Simulation summary

* WO$_3$ [Cmcm], +2.4% isotropic strain within the (010) plane: vdW-DF-cx energy relative to the unstrained cell 16.54 meV/atom, mean in-plane stress, positive in tension 7.816 GPa
* MoO$_3$, ultrathin sheet, isotropic in-plane strain of -0.75%: PET-OMAD-S (machine-learned potential) energy relative to the unstrained cell 0.987 meV/atom, mean in-plane stress, positive in tension -1.228 N/m
* HfGe2 [Cmcm], +0.5% biaxial strain in the (001) plane: PET-OMAD-S (machine-learned potential) energy relative to the unstrained cell 0.445 meV/atom, mean in-plane stress, positive in tension 0.831 GPa
* In$_2$NP [R3m], (0001) in-plane biaxial strain of +2%, no out-of-plane cell relaxation: DFT (PBE) energy relative to the unstrained cell 8.361 meV/atom, mean in-plane stress, positive in tension 3.187 GPa